With r2SCAN, we obtain for the (10-10) surface of delafossite AgAlO2 (space group R-3m) (5.0 Å film) a surface formation energy of 1.73 J m-2.

With revTPSS, we obtain for the (010) surface of Pb6Se5Te (space group C2/m) (19.6 Å film) an EA of 4.11 eV.